formula; symmetry; system; theory; E_f [eV/atom]; observed
CuAuGeSe₃; P4̄; -; r²SCAN+rVV10; -0.18; -
KTlGe₂Te₃; P2₁3; -; r²SCAN+rVV10; -0.33; -
ScTaFe₄Al₂; P4/mmm; -; DFT (r2SCAN); -0.14; -
dicalcium silicate (Ca₂SiO₄); I4̄2d; -; DFT (r2SCAN); -3.27; Ca2SiO4 (phase not stated): formation enthalpy = -2328.4 kJ/mol (298 K)
MgAl₂ZrN₄; Pc; -; DFT (r2SCAN); -1.52; -
ZrNb₂Fe₄Co; R3m; -; DFT (r2SCAN); -0.06; -
Ni2TaSi; I4/mmm; -; DFT (r2SCAN); -0.36; -
Ba4CoFeN4; Pnma; -; DFT (r2SCAN); -0.64; -
NaInSe2; R-3m; -; r²SCAN+rVV10; -1.01; -
NbIn₅; Cmcm; without spin polarization; DFT (r2SCAN); -0.04; -
Bi2CoSnO6; C2/c; -; r²SCAN+U+rVV10; -1.51; -
Zr3TaMo2B2CN3; Amm2; -; DFT (r2SCAN); -1.25; -
CoMoSe₄; P3m1; -; r²SCAN+rVV10; -0.51; -
Ge₃As₄; P4̄3m; -; r²SCAN+rVV10; -0.01; -
CaLa₂ZrSe₆; P2₁/c; -; DFT (r2SCAN); -2.09; -
Ga2CrO5; C2/m; -; r²SCAN+U; -2.09; -